With harmonic transition-state theory on r2SCAN+rVV10//rev-vdW-DF2, we obtain for the reaction Si2H6* → 2 SiH3* on Si-terminated IrSi(011) (axes b < a < c) precovered with 2.5 CH2CHCH2 per nm² (1.57 nm² surface supercell) (remark: the same calculation in rev-vdW-DF2 missed its lab check on clean surfaces' barriers; the path may rise further; any barrier to entering the layer is left out; only an estimate, as no saddle converged) a common logarithm of the reaction probability per surface collision from the gas phase at 300 °C, layer blocking not included of -2.9.
With r2SCAN+rVV10, we obtain for a surface N atom (bonded to 3 Al, and to Hf of the adsorbate; 0.1 Å above the adsorbate-free surface's top heavy atom) beside intact adsorbed Hf(NEtMe)4 on bare AlN(10-10) (coverage 0.59 per nm²) (remark: partly dissociated, with a bond stretched by over 18%; at best metastable, as a reacted form is lower) a d_min(N–Al) of 1.83 Å, a length of the longest nitrogen–aluminum bond of 1.99 Å and a d(N–Hf_ads) of 2.32 Å.
With r2SCAN, we obtain for bcc W Σ5 (210)[001] symmetrical tilt grain boundary with B impurity (A = 0.90 nm² per solute) (remark: not checked against measurements; may depend strongly on the coverage; the fracture surfaces are metastable) a segregation energy to the free surface from an interstitial site in bulk tungsten, solute left where cleavage leaves it (negative if bound) of -3.69 eV.
Calculations on a surface Al atom (bonded to 8 Al, and to F of the adsorbate; level with the adsorbate-free surface's top heavy atom) beside the adsorbed product of the step WF5* → WF4* + F* (earlier: WF6 dissociates at its bond to F) on clean Al(111) (surface coverage 0.91 nm⁻²) with r2SCAN+rVV10 (remark: not fully relaxed in its magnetic state; may be in another magnetic state; the product may have lower forms) yield a shortest Al-Al bond distance of 2.76 Å, a longest Al-Al bond distance of 2.97 Å and a d(Al–F_ads) of 1.93 Å.
Calculations on an ordered monolayer of the thiol C12H23F3S (R-SH → RS* + ½ H2, R = 12,12,12-trifluorododecyl) on bare Rh(111) (4.02 molecules per nm², 1 per cell) with BEEF-vdW on rev-vdW-DF2 geometries (remark: not checked against measurements) yield an energy of reaction per attached molecule starting from the unfunctionalised substrate and the gas (negative if downhill) of -2.40 eV and a substrate work function before coating of 5.36 eV.
Calculations on a Ga atom (with a share of the trapped electrons; neighbours O at 1.93, 1.96, 1.98 and 1.98 Å; nearest metal Ga at 2.53 Å; 1.55 Å from the defect) at an O vacancy (charge 0; the missing O was bonded to 3 Ga; nearest metals Ga at 1.4 Å, Ga at 1.5 Å, Ga at 2.3 Å, Ga at 3.3 Å and Ga at 3.3 Å) in amorphous-phase Ga2O3 with r2SCAN (remark: a learned potential made the glass) yield a sphere-projected s population difference for the same atom (defective minus defect-free) of 0.06.
With PBEsol, we obtain for Te lattice diffusion in face-centred cubic Ag (remark: the same calculation in r2SCAN missed its lab check) a vacancy-mediated migration barrier of substitutional Te on Ag sites, as an Te–vacancy pair of 0.77 eV.
With r2SCAN+rVV10, we obtain for the 180° domain wall on (010) in polar orthorhombic (Pca21) ZrO2 (tetragonal distortion flipped, polar layers in registry (local Pbca), strain perpendicular to P of 0% along a, -3% along b) (remark: not checked against measurements) an EDW of -62.5 mJ/m², an Eb for whole-wall migration by one step, oxygen staying within its cation tetrahedron of 532.9 mJ/m², an E_crit for rigid DW motion (0 K, O remaining in its cation tetrahedron) of 27 MV/cm and a change of P across the DW, with O remaining inside its cation tetrahedron of 120.8 μC/cm².
Calculations on a Zn atom (bonded to 4 O at 1.92 to 2.11 Å) in amorphous oxide of In and Zn in the atomic ratio 1:3 (sample 5, generated by quenching, no defect introduced) with r2SCAN (remark: such values missed their lab check; a learned potential made the glass) yield a ⁶⁷Zn quadrupole coupling constant (C_Q) of 23.9 MHz and an electric field gradient asymmetry parameter of 0.66.
Calculations on gaseous EtC≡CEt (name: 3-hexyne) with binary-encounter-Bethe (BEB) theory on G0W0 levels//ωB97X-D3(BJ) (remark: not checked against measurements) yield an energy of the electron-impact ionisation cross-section maximum of 72 eV.
With r2SCAN+rVV10//rev-vdW-DF2, we obtain for the reaction Al(CH3)2Cl* → Al(CH3)Cl* + CH3* on Al-terminated γ-TiAl(110) precovered with 8.8 CH3 per nm² (1.37 nm² surface supercell) (remark: the same calculation in rev-vdW-DF2 missed its lab check on clean surfaces' barriers; the layer has a lower arrangement that the search missed; the barrier may be too high, as the path starts above the reactants' lowest state; the saddle has no imaginary mode on a rigid slab; the surface itself rearranges; counts from the reactant's rearranged layer; the top may be too high, as its layer is in a higher form than the reactant's; the search may have missed a lower arrangement of the layer; may include a further rebuilding of the surface; the layer is metastable; DFT didn't follow the whole path; the slab's lower magnetic state isn't used; it binds differently on the clean surface) a transition-state energy relative to that on the clean surface, both referenced to the gas phase of 1.24 eV.
Calculations on dissociation of adsorbed H2O2 into 2 adsorbed OH on Mo(110) at a Cl precoverage of 8.9 nm⁻² (1.12 nm² surface supercell) with harmonic transition-state theory on r2SCAN+rVV10//rev-vdW-DF2 (remark: the same calculation in rev-vdW-DF2 missed its lab check on clean surfaces' barriers; the barrier may be too high, as the path starts above the reactants' lowest state; the layer rearranges into a higher form than its reference, and a lower one may exist; the saddle is mainly another motion than the bond's breaking) yield a common logarithm of the reaction probability per surface collision from the gas phase at 300 °C, layer blocking not included of -8.9.
With r2SCAN+rVV10, we obtain for the reaction O-Ni(acac)* + N2H4 → O-Ni(NHNH2)* + Hacac (co-reactant's ligand exchange; following O-H* + Ni(acac)2 → O-Ni(acac)* + Hacac; the grafted Ni is bonded to one O and one OH of the surface) on silanol-terminated SiO2(101) in the α-cristobalite structure, αOH = 4.9 OH/nm² (single silanols only) (surface cell area 1.63 nm²) (remark: not checked against measurements) an adsorption energy prior to reaction, negative for binding of -1.34 eV, an energy change on going from the separated reactants to the separated products of 1.29 eV, an energy change from the separated reactants to the separated products, at the energetically preferred site found of 1.00 eV, a reaction energy from separated reactants to adsorbed products, before desorption of -0.08 eV and a desorption energy of the gaseous product of 1.37 eV.
With r2SCAN molecular dynamics, we obtain for the recoil ejection of O from the surface of initially clean Cu(111) with 4.6 O atoms added per nm² (outward normal impulse on an outermost oxygen atom bound to the surface via 3 copper neighbors, 0.66 nm² simulation cell at 0 K) (remark: this method missed its lab check on differences between elements' cohesive energies) an Eth for recoil ejection of 5.00 eV and a threshold recoil energy divided by the unrelaxed removal energy of 1.05.
Calculations on vacancy-assisted Zr migration in Mo3Si (#223) (substitutional on the Mo site, paired with V_Mo) with optB86b-vdW on r2SCAN geometries (remark: the same calculation in r2SCAN missed its lab check) yield a Q at fixed vacancy concentration of 2.88 eV.
With PBEsol, we obtain for Cu in place of Si at the WSi2(110) (tetragonal) / TiN(111) (N-terminated) coincidence interface (1 solute per 0.71 nm², 4:9 surface unit cell match, twist angle 0.2°, TiN strain 1.2% and 0.4%) (remark: the same calculation in r2SCAN missed its lab check; an idealized interface, with no sites tried inside the TiN; the fracture surfaces are metastable) a Δ(2γ_int) per solute atom in the Rice-Wang model, solute on the WSi2 fracture surface (negative = embrittling) of -0.14 eV.